Relaxed structures from a DFT study of these cases:
- an O vacancy with added 2 H near the interface of HfO2 on Ge(001)
- an O vacancy near the interface of HfO2 on Ge(001)

They can include metastable forms and reference structures, such as a clean host or a free molecule. Learned potentials proposed many of the starting structures, and made any amorphous part.

A periodic cell (Ge88H6Hf37O85, charge +2), relaxed in r2SCAN:
216
Lattice="11.3521 0 0 0 11.3521 0 -0.0988 -0.4446 27.7928" pbc="T T T"
Ge 0.329 2.432 0.478
Ge 8.16 5.49 0.529
Ge 5.881 7.918 0.511
Ge 11.117 8.72 0.468
Ge 2.635 0.064 0.597
Ge 5.119 3.204 0.632
Ge 3.3 4.955 0.63
Ge 8.81 11.229 0.706
Ge 9.829 6.99 1.679
Ge 7.082 9.76 1.718
Ge 4.198 1.365 1.921
Ge 1.454 4.075 1.933
Ge 4.187 6.87 1.909
Ge 6.93 4.064 2.024
Ge 1.305 9.891 1.964
Ge 10.089 1.372 2.073
Ge 11.294 5.588 3.152
Ge 2.783 8.404 3.241
Ge 8.49 8.392 3.236
Ge 5.663 11.211 3.18
Ge 8.494 2.729 3.342
Ge 2.777 2.663 3.434
Ge 5.634 5.584 3.427
Ge 0.015 11.244 3.507
Ge 1.363 6.97 4.64
Ge 7.071 1.249 4.675
Ge 9.913 4.213 4.693
Ge 7.081 7.034 4.741
Ge 4.239 9.829 4.659
Ge 9.869 9.79 4.742
Ge 4.209 4.131 4.774
Ge 1.416 1.304 4.89
Ge 5.674 2.703 6.105
Ge 2.785 5.588 6.102
Ge 8.505 5.619 6.135
Ge 5.65 8.448 6.124
Ge 11.327 8.379 6.1
Ge 8.474 11.237 6.127
Ge 11.313 2.785 6.16
Ge 2.869 11.218 6.184
Ge 9.883 1.334 7.535
Ge 7.075 4.162 7.51
Ge 4.203 7.015 7.512
Ge 1.395 9.79 7.529
Ge 4.28 1.324 7.569
Ge 1.406 4.196 7.554
Ge 9.926 7.015 7.569
Ge 7.076 9.854 7.553
Ge -0.025 -0.11 8.909
Ge 2.85 2.779 8.944
Ge 8.501 2.789 8.947
Ge 5.635 5.594 8.905
Ge 5.691 -0.087 8.971
Ge 0.002 5.605 8.96
Ge 2.8 8.402 8.969
Ge 8.517 8.469 8.964
Ge 1.404 1.322 10.277
Ge 7.093 1.369 10.349
Ge 7.057 7.034 10.294
Ge 4.249 9.835 10.33
Ge 4.23 4.229 10.396
Ge 9.953 4.199 10.358
Ge 1.373 7.014 10.418
Ge 9.941 9.877 10.425
Ge 2.836 -0.061 11.68
Ge 0.026 2.716 11.719
Ge 5.695 2.8 11.749
Ge 8.539 5.704 11.686
Ge 5.637 8.405 11.742
Ge 8.526 0.012 11.789
Ge 2.768 5.605 11.853
Ge -0.01 8.433 11.878
Ge 4.223 1.378 13.102
Ge 7.277 4.143 13.056
Ge 7.048 9.929 13.072
Ge 9.937 1.426 13.248
Ge 1.293 4.178 13.23
Ge 4.211 7.019 13.243
Ge 1.556 9.834 13.178
Ge 9.907 7.014 13.308
Ge 5.948 5.702 14.28
Ge 5.516 -0.14 14.445
Ge 0.242 0.077 14.421
Ge 2.676 2.612 14.541
Ge 9.08 3.35 14.54
Ge 10.814 5.114 14.517
Ge 8.252 8.413 14.529
O 6.818 7.283 14.702
Ge 3.207 8.774 14.671
H 1.363 1.262 14.805
O 4.296 10.136 15.249
H 6.281 0.533 15.594
H 11.276 5.356 15.94
O 5.918 5.256 15.996
O 10.946 10.682 15.954
H 10.161 -0.178 16.238
O 3.144 2.655 16.193
O 8.588 3.075 16.21
O 2.571 8.471 16.255
O 8.106 8.876 16.255
O 3.024 5.618 16.394
O 8.502 6.003 16.683
Hf 6.625 7.168 16.84
O -0.031 7.987 17.089
O 5.081 8.265 17.114
Hf 7.459 4.233 17.426
Hf 1.868 6.918 17.446
O 8.105 0.545 17.486
O 4.366 0.651 17.514
O 5.693 3.106 17.485
O 2.104 10.745 17.488
Hf 4.094 9.953 17.637
Hf 3.984 4.46 17.664
O 0.329 1.44 17.875
Hf 2.366 1.412 17.9
O 0.283 5.675 17.861
Hf 6.273 1.24 18.108
Hf 0.399 9.742 18.052
Hf 9.85 6.798 18.201
Hf 8.15 9.876 18.166
O 2.26 3.45 18.31
O 5.798 5.724 18.347
O 6.174 10.392 18.31
O 7.681 7.774 18.525
O 10.003 10.842 18.508
Hf 9.771 1.559 18.559
O 7.947 2.722 18.894
O 2.915 5.83 18.922
O 1.873 8.411 18.911
O 10.394 3.488 19.029
O 8.267 5.292 18.956
O 10.004 8.616 19.165
Hf 0.804 4.355 19.337
O 4.015 9.945 19.64
O 2.732 1.143 19.877
Hf 6.77 6.506 19.934
O 5.77 1.014 20.004
O 4.284 3.764 19.971
O 0.645 10.428 20.049
O 10.294 6.051 20.075
O 7.944 10.287 20.17
Hf 9.045 4.134 20.465
O 5.998 8.23 20.527
O 10.155 1.243 20.614
Hf 5.865 10.3 20.721
O 1.125 2.913 20.814
Hf 2.472 9.133 20.789
Hf 9.878 10.043 20.756
Hf 3.407 5.449 20.888
Hf 4.383 2.079 21.019
O 1.292 5.472 21.003
Hf 0.999 0.914 21.164
O 7.85 5.545 21.344
O 3.353 7.392 21.355
O 5.368 5.81 21.479
O 10.448 4.305 21.915
Hf 10.893 6.635 21.94
O 9.465 8.404 21.892
O 8.068 3.079 21.985
O 0.81 8.283 21.979
O 4.191 9.593 22.066
O 1.98 10.744 22.152
O 5.344 0.382 22.377
Hf 5.149 7.804 22.434
O 10.808 10.924 22.387
O 8.154 0.294 22.547
O 3.031 1.705 22.469
O 5.273 3.129 22.644
Hf 0.951 3.932 22.608
O 2.998 4.397 22.579
Hf 9.464 1.69 22.735
Hf 6.748 4.518 22.73
O 6.716 9.29 22.722
O 0.324 1.894 23.112
Hf 3.598 -0.155 23.425
O 9.505 6.392 23.423
O 6.734 6.755 23.372
O 0.709 5.802 23.519
Hf 0.604 9.652 23.495
Hf 8.35 8.156 23.665
Hf 6.728 -0.197 23.909
Hf 3.733 3.242 24.06
O 4.555 7.457 24.332
O 2.474 9.649 24.276
O 9.513 3.349 24.407
O 10.337 8.88 24.48
O 1.652 3.604 24.618
O 7.277 4.633 24.639
O 9.633 0.903 24.685
O 4.945 10.43 24.75
O 2.931 1.354 24.92
O 4.721 4.715 24.93
O 8.019 9.867 24.899
O 6.99 1.538 24.962
O 0.401 -0.343 25.137
Hf 0.924 1.619 25.134
Hf 9.261 5.338 25.099
Hf 6.029 6.283 25.295
Hf 1.377 5.671 25.467
O 8.069 6.999 25.493
Hf 9.793 10.472 25.626
Hf 3.631 8.775 25.654
Hf 8.583 2.25 25.829
O 2.167 7.423 25.847
O 10.927 5.667 26.158
O 10.968 2.304 26.634
O 5.242 7.792 26.667
O 8.584 4.084 26.926
O 2.489 4.72 26.867
O 8.632 0.428 27.021
H 5.491 2.361 27.018
H 0.369 7.922 26.963
O 3.304 9.94 27.244
O 1.48 0.863 27.561
O 6.68 6.011 27.612
O 9.901 9.636 27.617

A periodic cell (Ge88H6Hf37O85, charge +2), relaxed in r2SCAN:
216
Lattice="11.3521 0 0 0 11.3521 0 -0.0988 -0.4446 27.7928" pbc="T T T"
Ge 0.279 2.439 0.463
Ge 5.815 7.939 0.529
Ge 11.062 8.736 0.455
Ge 2.617 0.084 0.585
Ge 5.067 3.209 0.631
Ge 3.264 4.982 0.631
Ge 8.097 5.513 0.561
Ge 8.755 11.252 0.689
Ge 9.775 7.006 1.689
Ge 7.037 9.766 1.717
Ge 4.161 1.37 1.932
Ge 1.406 4.081 1.91
Ge 4.149 6.86 1.943
Ge 1.274 9.887 1.943
Ge 6.872 4.056 2.037
Ge 10.041 1.369 2.068
Ge 11.239 5.576 3.147
Ge 8.43 8.389 3.243
Ge 5.611 11.197 3.186
Ge 2.723 8.385 3.253
Ge 2.715 2.659 3.421
Ge 8.44 2.711 3.351
Ge 5.576 5.556 3.461
Ge 11.312 11.225 3.498
Ge 7.013 1.221 4.687
Ge 9.864 4.193 4.694
Ge 1.3 6.942 4.653
Ge 7.032 7.011 4.746
Ge 4.186 9.805 4.662
Ge 4.134 4.101 4.799
Ge 9.807 9.769 4.752
Ge 1.363 1.293 4.877
Ge 5.599 2.652 6.123
Ge 2.701 5.546 6.138
Ge 8.452 5.588 6.139
Ge 11.258 8.345 6.109
Ge 5.581 8.396 6.129
Ge 11.258 2.758 6.167
Ge 2.8 11.189 6.173
Ge 8.39 11.189 6.154
Ge 9.831 1.284 7.517
Ge 7.004 4.13 7.494
Ge 4.138 6.969 7.528
Ge 1.339 9.753 7.519
Ge 4.196 1.269 7.59
Ge 1.32 4.16 7.614
Ge 9.859 6.975 7.588
Ge 6.979 9.784 7.588
Ge 8.445 2.736 8.909
Ge 5.552 5.517 8.919
Ge 11.263 11.186 8.901
Ge 2.774 2.714 8.987
Ge 11.269 5.588 9.036
Ge 2.722 8.356 8.972
Ge 8.436 8.391 9
Ge 5.549 11.159 9.016
Ge 7.007 1.312 10.248
Ge 1.311 1.243 10.302
Ge 6.958 6.947 10.321
Ge 4.162 4.163 10.433
Ge 9.813 4.152 10.377
Ge 4.082 9.741 10.447
Ge 9.902 9.804 10.418
Ge 1.337 7.01 10.473
Ge 8.454 -0.04 11.699
Ge 5.622 2.634 11.724
Ge -0.037 2.681 11.72
Ge 2.648 -0.137 11.829
Ge 8.373 5.578 11.764
Ge 5.547 8.295 11.802
Ge 2.698 5.558 11.902
Ge 11.292 8.413 11.964
Ge 6.996 9.893 12.981
Ge 4.059 1.358 13.108
Ge 9.774 1.434 13.109
Ge 7.12 3.966 13.124
Ge 9.856 6.889 13.244
Ge 1.377 3.971 13.259
Ge 4.223 6.866 13.361
Ge 1.257 9.935 13.508
Ge 5.485 -0.155 14.331
Ge 8.169 8.287 14.323
Ge 10.859 5.017 14.445
Ge 5.321 4.887 14.524
Ge 9.07 3.277 14.598
O 6.807 7.17 14.599
Ge 3.153 8.731 14.723
Ge 2.753 2.502 14.85
O 4.462 9.949 15.212
O 4.19 3.658 15.292
H 6.281 0.579 15.442
H 2.716 5.167 15.535
Ge 0.254 -0.234 15.639
H 0.005 1.284 15.552
H 11.248 5.351 15.878
O 8.237 8.697 16.086
O 5.972 5.167 16.16
O 8.614 2.936 16.258
O 3.042 5.661 16.29
O 2.802 8.504 16.447
Hf 6.906 7.026 16.631
O 8.628 5.815 16.694
O 10.379 10.414 16.753
O 1.537 10.929 16.903
O 0.138 7.846 17.122
O 5.238 7.824 17.291
O 4.36 0.452 17.417
O 5.864 2.908 17.497
Hf 4.516 9.606 17.453
O 6.416 10.283 17.523
Hf 7.625 4.142 17.581
Hf 4.36 4.399 17.619
Hf 1.92 6.901 17.569
O 8.375 0.523 17.78
O 2.68 3.13 17.842
Hf 8.451 9.803 17.836
Hf 6.356 1.021 17.957
O 0.49 5.527 17.973
Hf 2.552 1.079 18.075
Hf 9.978 6.723 18.226
Hf 0.348 9.617 18.251
O 7.841 7.717 18.405
O 6.058 5.44 18.483
O 0.599 1.674 18.621
O 3.224 5.753 18.741
Hf 9.82 1.647 18.797
O 10.474 3.629 18.929
O 9.972 8.778 18.898
O 8.507 5.306 19.017
O 8.084 2.773 19.066
Hf 1.097 3.879 19.076
O 1.829 8.259 19.058
O 4.273 9.789 19.465
O 1.608 10.67 19.503
O 10.466 -0.235 19.576
O 5.858 0.86 19.837
O 4.409 3.748 19.866
Hf 6.961 6.527 19.894
O 7.765 10.224 19.864
O 3.091 1.235 19.955
O 10.385 6.386 20.142
O 6.119 8.207 20.549
Hf 9.247 4.162 20.558
O 1.491 5.179 20.674
Hf 2.621 9.2 20.744
Hf 0.832 0.797 20.758
O 10.053 1.916 20.816
Hf 3.525 5.442 20.762
Hf 5.897 10.269 20.761
O 1.228 2.764 20.857
Hf 4.634 2.101 20.993
Hf 9.301 10.285 21.138
O 3.439 7.382 21.295
O 8.007 5.618 21.364
O 5.493 5.828 21.457
O 0.887 8.451 21.918
O 10.605 4.528 21.984
Hf 10.945 6.766 22.006
O 9.454 8.48 21.957
O 4.242 9.621 22.034
O 2.015 10.908 22.014
O 8.162 3.203 22.099
O 10.892 -0.197 22.2
O 5.492 0.404 22.307
O 8.298 0.226 22.356
Hf 5.205 7.768 22.385
O 3.339 1.826 22.521
Hf 1.124 3.978 22.507
O 3.158 4.454 22.511
O 5.451 3.227 22.618
Hf 6.847 4.645 22.745
O 6.814 9.352 22.677
Hf 9.571 1.896 22.845
O 0.278 2.128 23.303
Hf 3.659 -0.039 23.355
O 0.956 5.934 23.365
O 6.789 6.812 23.407
Hf 0.658 9.871 23.387
O 9.606 6.473 23.53
Hf 8.378 8.169 23.761
Hf 6.802 -0.159 23.907
Hf 3.874 3.29 24.01
O 2.487 9.827 24.232
O 4.615 7.563 24.308
O 10.399 9.049 24.399
O 9.462 3.368 24.474
O 9.352 0.875 24.631
O 1.831 3.72 24.569
O 7.3 4.706 24.696
O 5.031 10.519 24.666
O 3.03 1.415 24.916
O 6.85 1.624 24.916
O 4.759 4.822 24.938
O 8.023 9.874 24.939
O 0.35 -0.133 25.033
Hf 1.056 1.778 25.172
Hf 9.284 5.368 25.177
Hf 6.03 6.341 25.337
Hf 1.5 5.758 25.367
O 8.119 7.047 25.562
Hf 3.648 8.871 25.599
Hf 9.825 10.554 25.621
Hf 8.44 2.29 25.837
O 2.195 7.549 25.773
O 11.044 5.667 26.044
O 10.964 2.333 26.606
O 5.195 7.844 26.682
O 2.518 4.868 26.865
H 0.262 7.909 26.93
O 8.572 0.486 27.019
H 5.45 2.363 27.019
O 8.58 4.113 26.969
O 3.31 10.025 27.19
O 1.465 0.89 27.553
O 6.628 6.038 27.61
O 9.88 9.689 27.595

A periodic cell (Ge88H6Hf37O85, charge +3, net moment 1 μB), relaxed in r2SCAN:
216
Lattice="11.3521 0 0 0 11.3521 0 -0.0988 -0.4446 27.7928" pbc="T T T"
Ge 0.298 2.434 0.467
Ge 8.132 5.505 0.542
Ge 5.852 7.933 0.524
Ge 11.09 8.736 0.45
Ge 2.62 0.08 0.589
Ge 5.103 3.2 0.623
Ge 3.289 4.959 0.614
Ge 8.783 11.244 0.691
Ge 9.809 7 1.675
Ge 7.069 9.761 1.716
Ge 4.186 1.365 1.919
Ge 1.437 4.074 1.909
Ge 4.172 6.856 1.916
Ge 1.293 9.886 1.95
Ge 6.907 4.056 2.025
Ge 10.067 1.367 2.068
Ge 11.277 5.579 3.138
Ge 2.761 8.387 3.237
Ge 8.471 8.386 3.236
Ge 5.643 11.198 3.175
Ge 8.474 2.718 3.343
Ge 2.754 2.659 3.416
Ge 5.61 5.562 3.438
Ge -0.007 11.231 3.499
Ge 1.344 6.947 4.636
Ge 7.052 1.225 4.671
Ge 9.905 4.198 4.683
Ge 7.066 7.015 4.733
Ge 4.224 9.805 4.65
Ge 9.846 9.773 4.744
Ge 4.178 4.108 4.78
Ge 1.401 1.296 4.874
Ge 5.648 2.665 6.104
Ge 2.752 5.555 6.119
Ge 8.498 5.598 6.128
Ge 5.629 8.41 6.124
Ge 11.31 8.353 6.094
Ge 8.438 11.202 6.141
Ge 11.301 2.768 6.161
Ge 2.851 11.196 6.165
Ge 9.873 1.299 7.513
Ge 7.052 4.14 7.478
Ge 4.181 6.98 7.512
Ge 1.38 9.769 7.505
Ge 4.253 1.284 7.568
Ge 1.372 4.176 7.591
Ge 9.913 6.991 7.567
Ge 7.037 9.802 7.573
Ge 8.493 2.759 8.914
Ge 5.616 5.539 8.906
Ge 11.307 11.197 8.901
Ge 2.829 2.726 8.959
Ge -0.027 5.597 9.016
Ge 2.773 8.376 8.957
Ge 8.508 8.416 8.983
Ge 5.63 11.197 9
Ge 1.363 1.273 10.276
Ge 7.083 1.327 10.273
Ge 7.044 6.963 10.289
Ge 4.219 4.171 10.394
Ge 9.878 4.174 10.364
Ge 4.168 9.766 10.391
Ge 9.934 9.84 10.433
Ge 1.361 7.048 10.451
Ge -0.031 2.65 11.713
Ge 5.703 2.693 11.727
Ge 5.665 8.355 11.746
Ge 2.708 -0.144 11.762
Ge 8.548 0.02 11.766
Ge 2.791 5.612 11.835
Ge 8.465 5.621 11.766
Ge -0.037 8.43 11.981
Ge 4.177 1.287 13.034
Ge 7.085 9.913 13.01
Ge 7.236 3.998 13.111
Ge 1.308 4.128 13.12
Ge 4.351 6.906 13.244
Ge 9.995 1.314 13.253
Ge 9.864 6.956 13.319
Ge 1.385 9.928 13.438
Ge 5.538 -0.182 14.365
Ge 2.887 2.767 14.455
Ge 5.514 5.054 14.459
Ge 10.856 5.058 14.469
Ge 8.181 8.345 14.467
Ge 9.151 3.24 14.584
Ge 3.235 8.678 14.589
O 6.771 7.266 14.679
O 4.253 3.826 14.963
O 4.429 9.972 15.2
H 6.274 0.568 15.494
H 3.103 5.361 15.479
H 0.987 1.27 15.559
Ge 0.794 11.079 15.671
H -0.007 5.332 15.881
O 5.955 5.22 16.177
O 2.716 8.351 16.224
O 8.177 8.795 16.212
O 8.658 3.009 16.258
O 3.037 5.554 16.416
O 8.549 5.902 16.685
Hf 6.755 7.132 16.728
O 10.75 10.654 16.659
O 0.098 7.857 17.072
O 1.959 10.718 17.085
O 5.051 7.931 17.279
O 4.331 0.585 17.414
Hf 4.284 9.718 17.436
O 5.805 2.962 17.466
Hf 7.568 4.173 17.504
Hf 1.855 6.936 17.511
O 8.261 0.524 17.661
Hf 4.298 4.393 17.726
O 6.236 10.309 17.696
O 2.599 3.098 17.849
Hf 6.293 1.063 17.995
O 0.383 5.567 17.955
Hf 8.299 9.836 18.071
Hf 2.525 1.101 18.201
Hf 9.913 6.666 18.174
Hf 0.221 9.622 18.259
O 5.895 5.524 18.506
O 7.65 7.757 18.485
O 0.548 1.522 18.674
Hf 9.779 1.587 18.731
O 2.931 5.589 18.822
O 9.892 8.627 18.806
O 8.055 2.756 19.007
O 10.478 3.59 18.957
O 8.378 5.296 18.977
O 1.861 8.312 18.959
Hf 1.078 4.003 19.097
O 9.999 10.928 19.296
O 4.075 9.885 19.471
O 1.222 10.574 19.776
O 5.78 0.903 19.881
O 4.329 3.726 19.9
Hf 6.849 6.534 19.935
O 7.607 10.201 19.982
O 3.005 1.121 20.078
O 10.246 6.264 20.138
Hf 9.168 4.159 20.499
O 5.959 8.206 20.55
Hf 5.716 10.271 20.742
O 10.071 1.734 20.787
O 1.292 2.88 20.816
O 1.32 5.333 20.818
Hf 3.416 5.448 20.834
Hf 2.509 9.19 20.761
Hf 0.884 0.899 20.963
Hf 4.577 2.101 21.074
Hf 9.224 10.329 21.186
O 7.918 5.582 21.35
O 3.364 7.375 21.303
O 5.396 5.809 21.494
Hf 10.942 6.691 21.948
O 0.846 8.369 21.93
O 9.393 8.496 21.924
O 8.088 3.165 22.044
O 10.504 4.377 21.991
O 4.155 9.602 22.054
O 1.982 10.887 22.13
O 10.877 -0.313 22.167
O 5.4 0.388 22.332
O 8.261 0.262 22.426
Hf 5.136 7.765 22.418
Hf 1.045 3.973 22.546
O 3.246 1.814 22.568
O 3.088 4.449 22.554
O 5.381 3.194 22.671
Hf 6.793 4.618 22.748
O 6.743 9.331 22.698
Hf 9.527 1.925 22.821
O 0.314 2.008 23.159
Hf 3.597 -0.07 23.426
O 0.851 5.877 23.436
O 6.744 6.795 23.397
Hf 0.622 9.782 23.406
O 9.571 6.455 23.467
Hf 8.347 8.159 23.727
Hf 6.736 -0.192 23.911
Hf 3.794 3.281 24.061
O 4.562 7.509 24.334
O 2.462 9.729 24.259
O 9.498 3.377 24.445
O 10.353 8.997 24.41
O 9.498 0.912 24.644
O 1.728 3.665 24.583
O 7.298 4.689 24.679
O 4.984 10.491 24.708
O 6.94 1.581 24.904
O 8.014 9.891 24.912
O 0.368 -0.221 25.044
O 2.965 1.386 24.96
O 4.748 4.785 24.951
Hf 0.981 1.711 25.146
Hf 9.274 5.376 25.136
Hf 6.022 6.318 25.335
Hf 1.436 5.714 25.419
O 8.101 7.041 25.529
Hf 3.615 8.814 25.64
Hf 9.809 10.531 25.614
Hf 8.512 2.271 25.843
O 2.175 7.478 25.849
O 10.987 5.672 26.104
O 10.952 2.311 26.612
O 5.217 7.832 26.68
O 2.509 4.762 26.843
O 8.59 4.103 26.943
H 0.309 7.929 26.931
O 8.593 0.467 27.013
H 5.484 2.356 27.01
O 3.302 9.994 27.212
O 1.455 0.868 27.548
O 6.658 6.031 27.603
O 9.894 9.676 27.593

A periodic cell (Ge88H6Hf37O85, charge +4), relaxed in r2SCAN:
216
Lattice="11.3521 0 0 0 11.3521 0 -0.0988 -0.4446 27.7928" pbc="T T T"
Ge 11.09 8.739 0.449
Ge 0.284 2.442 0.471
Ge 8.133 5.511 0.542
Ge 5.853 7.94 0.528
Ge 2.611 0.093 0.582
Ge 5.105 3.208 0.622
Ge 3.29 4.96 0.618
Ge 8.779 11.244 0.697
Ge 9.809 7.006 1.672
Ge 7.065 9.767 1.718
Ge 4.181 1.374 1.911
Ge 1.432 4.082 1.907
Ge 4.168 6.866 1.91
Ge 1.289 9.898 1.945
Ge 6.907 4.066 2.022
Ge 10.062 1.372 2.069
Ge 11.276 5.589 3.133
Ge 2.76 8.4 3.227
Ge 8.47 8.393 3.231
Ge 5.638 11.207 3.167
Ge 8.473 2.728 3.338
Ge 2.752 2.667 3.412
Ge 5.609 5.575 3.428
Ge -0.008 11.24 3.496
Ge 1.343 6.963 4.623
Ge 4.221 9.816 4.641
Ge 7.048 1.237 4.658
Ge 9.903 4.209 4.675
Ge 7.062 7.026 4.726
Ge 9.843 9.784 4.732
Ge 4.176 4.124 4.764
Ge 1.399 1.306 4.869
Ge 5.646 2.681 6.085
Ge 2.756 5.573 6.101
Ge 8.495 5.608 6.119
Ge 5.63 8.426 6.116
Ge 11.307 8.365 6.08
Ge 8.438 11.216 6.126
Ge 11.301 2.783 6.153
Ge 2.851 11.206 6.158
Ge 4.252 1.305 7.545
Ge 9.872 1.309 7.498
Ge 7.047 4.149 7.461
Ge 4.179 6.998 7.498
Ge 9.908 7.008 7.548
Ge 1.372 9.783 7.491
Ge 1.378 4.196 7.567
Ge 7.039 9.823 7.559
Ge 11.304 -0.143 8.899
Ge 2.829 2.744 8.938
Ge 8.485 2.764 8.898
Ge 5.623 5.561 8.889
Ge 2.771 8.396 8.942
Ge 5.638 -0.123 8.979
Ge -0.026 5.613 8.986
Ge 8.514 8.438 8.968
Ge 1.362 1.3 10.258
Ge 7.096 1.331 10.277
Ge 9.885 4.184 10.316
Ge 7.053 6.988 10.266
Ge 4.165 9.809 10.348
Ge 4.224 4.186 10.364
Ge 1.338 7.078 10.427
Ge 9.925 9.86 10.433
Ge 2.7 -0.125 11.747
Ge 11.274 2.634 11.689
Ge 5.731 2.739 11.709
Ge 8.491 5.636 11.722
Ge 5.652 8.394 11.693
Ge 8.55 0.024 11.798
Ge 2.784 5.636 11.782
Ge -0.039 8.461 11.987
Ge 4.269 1.23 12.989
Ge 1.193 4.211 13.045
Ge 7.083 9.88 13.016
Ge 7.269 4.038 13.079
Ge 4.316 6.963 13.157
Ge 10.036 1.277 13.291
Ge 9.864 6.963 13.308
Ge 1.399 9.952 13.439
Ge 3.05 3.01 14.035
Ge 5.567 -0.214 14.405
Ge 5.723 5.352 14.392
Ge 10.8 5.074 14.509
Ge 8.156 8.288 14.484
Ge 9.136 3.217 14.559
O 4.267 4.091 14.601
Ge 3.228 8.676 14.568
O 6.771 7.141 14.704
O 4.408 9.979 15.208
H 6.269 0.572 15.52
H 3.317 5.283 15.547
H 1.089 1.273 15.596
Ge 0.887 11.081 15.679
H 0.035 5.327 15.886
O 8.635 2.996 16.23
O 5.965 5.198 16.156
O 2.692 8.281 16.172
O 8.09 8.761 16.211
O 3.091 5.46 16.47
O 10.833 10.652 16.639
O 8.57 5.891 16.696
Hf 6.717 7.104 16.814
O 0.122 7.809 17.072
O 2.033 10.678 17.093
O 5.02 7.949 17.254
O 4.343 0.609 17.448
O 5.792 2.963 17.47
Hf 7.568 4.158 17.485
Hf 1.886 6.896 17.509
Hf 4.278 9.749 17.452
O 8.278 0.49 17.656
O 6.226 10.322 17.717
Hf 4.297 4.364 17.849
O 2.601 3.059 17.899
O 0.403 5.524 17.95
Hf 6.324 1.077 18.04
Hf 8.283 9.809 18.097
Hf 9.94 6.611 18.173
Hf 0.229 9.582 18.247
Hf 2.534 1.063 18.261
O 5.897 5.57 18.488
O 7.613 7.756 18.524
O 0.549 1.526 18.691
Hf 9.783 1.551 18.742
O 9.884 8.586 18.744
O 2.909 5.572 18.88
O 8.026 2.706 18.974
O 10.451 3.568 18.964
O 8.352 5.269 18.985
O 1.872 8.294 18.95
Hf 1.059 3.958 19.117
O 10.004 10.879 19.292
O 4.071 9.889 19.483
O 1.239 10.581 19.753
O 5.786 0.901 19.915
O 4.346 3.732 19.944
Hf 6.842 6.524 19.976
O 7.603 10.198 19.992
O 3.016 1.114 20.132
O 10.238 6.231 20.143
Hf 9.143 4.134 20.51
O 5.946 8.2 20.567
O 10.05 1.687 20.792
O 1.288 2.861 20.842
Hf 2.506 9.184 20.765
Hf 5.714 10.267 20.769
O 1.286 5.319 20.858
Hf 3.383 5.446 20.888
Hf 0.88 0.88 20.989
Hf 4.584 2.089 21.127
Hf 9.217 10.34 21.207
O 3.348 7.371 21.332
O 7.919 5.568 21.372
O 5.386 5.803 21.509
Hf 10.948 6.671 21.949
O 0.834 8.353 21.926
O 9.376 8.5 21.921
O 8.055 3.143 22.04
O 10.478 4.31 22.002
O 4.146 9.598 22.063
O 1.978 10.866 22.137
O 10.881 -0.338 22.177
O 8.252 0.262 22.449
O 5.39 0.386 22.356
Hf 5.127 7.766 22.44
O 3.239 1.806 22.605
Hf 1.026 3.947 22.576
O 3.07 4.437 22.595
O 5.367 3.191 22.714
O 6.729 9.334 22.703
Hf 9.519 1.934 22.838
Hf 6.782 4.609 22.769
O 0.307 1.982 23.173
Hf 3.586 -0.082 23.45
O 6.736 6.794 23.406
Hf 0.615 9.758 23.418
O 0.825 5.852 23.455
O 9.567 6.448 23.462
Hf 8.343 8.153 23.729
Hf 6.73 -0.194 23.934
Hf 3.779 3.271 24.106
O 4.549 7.494 24.348
O 2.455 9.71 24.267
O 9.486 3.375 24.449
O 10.342 8.985 24.415
O 1.707 3.643 24.61
O 9.496 0.91 24.654
O 7.293 4.688 24.692
O 4.976 10.48 24.722
O 6.936 1.578 24.923
O 8.005 9.882 24.919
O 2.957 1.37 24.991
O 4.742 4.779 24.982
O 0.361 -0.243 25.053
Hf 9.271 5.377 25.14
Hf 0.973 1.688 25.172
Hf 6.017 6.315 25.349
Hf 1.422 5.703 25.437
O 8.102 7.038 25.532
Hf 9.799 10.523 25.619
Hf 3.604 8.8 25.655
Hf 8.512 2.269 25.858
O 2.164 7.465 25.866
O 10.975 5.67 26.125
O 10.927 2.307 26.619
O 5.218 7.838 26.685
O 2.503 4.744 26.848
O 8.588 4.105 26.948
H 0.311 7.936 26.93
O 8.585 0.46 27.018
H 5.483 2.364 27.008
O 3.289 9.996 27.214
O 1.444 0.882 27.54
O 6.657 6.037 27.608
O 9.888 9.675 27.599
